Simulation summary

Compound; Symmetry; System; Theory; Remark; Result; observed
KOsOBr4; C2/m; sheet, 1 layer; vdW-DF-cx; -; E_f -1.1 eV per atom; -
WSe6ICl6; No. 2; neutral selenium monovacancy (site 2 of 3), 28-atom simulation cell; rVV10; -; density of states N(E) averaged over approximately EF ± 0.4 eV 0.586 states/eV per atom; -
WTiSi3C5; P3m1; B substituting for C (next to 1 Si and 3 Ti), 1 in 20; optB86b-vdW; doubtful: the cells may differ in a second way, such as a distortion that only some of them made, so their differences needn't come from the stated change; density of states N(E) averaged over approximately EF ± 0.4 eV 0.246 states/eV per atom; -
Ni8Sb; No. 139; (001)-oriented surface, t_film = 5.4 Å; r2SCAN+rVV10; doubtful; "density of states N(E) averaged over approximately EF ± 0.2 eV 1.069 states/eV per atom; spin polarisation near the Fermi level -73.37 %"; -
Zn2Sn2P3Sb; No. 5; -; PBE0; -; "calculated largest Eg near the Fermi energy 1.623 eV; calculated HOMO-LUMO energy gap ΔEHL 1.623 eV"; -
cubic barium tin oxide; -; neutral copper in an interstitial position, 40-atom simulation cell; vdW-DF-cx; -; "calculated largest Eg near the Fermi energy 0.736 eV; calculated HOMO-LUMO energy gap ΔEHL 0.000 eV"; undoped BaSnO3 (Pm-3m): band gap 3.0 eV
KNaGdTaO5; P4/nmm; (100) surface, 8.5 Å film; DFT-PBEsol; -; EA 1.2 eV; -
Sr2TiSnO6; No. 225; -; DFT (LDA); -; bulk modulus B 186 GPa; -
Ga4B2As5Sb; No. 156; -; PET-OMat-S (machine-learned potential); -; bulk modulus B 66 GPa; -
TiMo2GaC2; No. 194; neutral gallium antisite on the carbon site, 48 atoms per supercell, pure elements as reference; DFT-PBEsol; -; defect formation enthalpy ΔHf 4.3 eV; -
SrPt2ZnGe; No. 119; (100)-oriented surface, t_film = 10.8 Å; DFT-HSE06; -; work function φ 3.8 eV; -
Fe2PtPdSi2; P4mm; Zn substituting for Fe, 1 in 8; HSE12s; -; "density of states N(E) averaged over approximately EF ± 0.4 eV 0.281 states/eV per atom; spin polarisation near the Fermi level -5.12 %; total spin magnetic moment of the cell 20.83 Bohr magnetons; maximum atom-resolved spin moment 3.381 Bohr magnetons"; -
ceria (cerium dioxide); -; (111)-oriented surface, t_film = 6.2 Å; r2SCAN+SOC; -; EA 4.5 eV; CeO2 (Fm-3m): electron affinity 4 eV (from conduction band minimum versus vacuum)
TaNi14Zn; No. 123; -; DFT-PBEsol; -; "cell length a 4.982 Å; c 7.033 Å"; -
ZrCu6Ga6; C2/m; neutral Ga-on-Cu antisite (site 1 of 2), 26-atom cell; DFT-r2SCAN; -; "average outward movement of the atoms coordinating the defect site 0.055 Å; largest displacement magnitude among host-lattice atoms 0.163 Å"; -
TaW5Mo3; No. 2; hafnium-for-tantalum substitution, 1-in-4 replacement; DFT-PBEsol; -; density of states N(E) averaged over approximately EF ± 0.4 eV 0.449 states/eV per atom; -
L10 NiFe; -; rhenium-for-nickel substitution, 6.25% Re-doped; DFT-PBEsol; doubtful; "density of states N(E) averaged over approximately EF ± 0.4 eV 0.895 states/eV per atom; spin polarisation near the Fermi level -17.78 %; total spin magnetic moment of the cell 47 Bohr magnetons; maximum atom-resolved spin moment 2.534 Bohr magnetons"; -
Fe2CoNi3; No. 164; -; DFT (LDA); -; "density of states N(E) averaged over approximately EF ± 0.2 eV 1.172 states/eV per atom; spin polarisation near the Fermi level -46.15 %; maximum atom-resolved spin moment 2.192 Bohr magnetons"; -
CuSnSb; No. 156; -; r2SCAN+rVV10; doubtful; "GH 15.30 GPa; Young's modulus (Voigt–Reuss–Hill average) 40.31 GPa; Poisson's ratio (Hill) 0.317; longitudinal sound velocity vl (polycrystalline) 2.775 km s⁻¹; shear sound speed (polycrystalline) 1.436 km s⁻¹; Debye temperature from elastic constants 169.1 K"; -
Ir2CoAl4; No. 166; (0001)-oriented surface, t_film = 13.3 Å; DFT-r2SCAN; -; surface formation energy 1.6 J/m^2; -
zincblende gallium(III) phosphide; No. 216; selenium-for-gallium substitution, 12.5% Se-doped; DFT-r2SCAN; -; "cell length a 5.510 Å; average bond length at the dopant site (4 nearest neighbors) 2.546 Å; relative change in volume per atom 3.255 %"; -
Sb4S3Se3; No. 26; sheet, 2-layer-thick film; r2SCAN+D3(BJ); doubtful; EA 4.4 eV; -
BiSbGa2O6; No. 8; -; DFT-HSE06; -; calculated Eg 3.3 eV; -
In2Al2S3Se; -; sheet; HSE06@PBE; doubtful; EA 3.7 eV; -